Computed values

Formula	Case	Method	Remark	ΔE_r (each adsorbed species calculated separately) [eV]
elementary step CCCHCHO* + O* → CCCHCO* + OH* on Rh(100)	-	rev-vdW-DF2	not checked against measurements	-0.03
the reaction SiCl3CH3* → SiCl2CH3* + Cl* on Si-terminated Mo5Si3(110)	-	RPBE//rev-vdW-DF2	not checked against measurements	-0.62
*CHCCHCHCHC → *CCHCHCHCC + *H on the Al/Ru-terminated RuAl(110) facet	-	rev-vdW-DF2	not checked against measurements	0.22
dissociation of adsorbed Si₃H₈ into adsorbed SiH₃SiH₂ and SiH₃ on the Ni/Si-terminated NiSi(111) surface bearing 2.6 PF₃ per nm²	1.16 nm² cell	r²SCAN+rVV10//rev-vdW-DF2	not checked against measurements; an adsorbed state may be short-lived	-1.57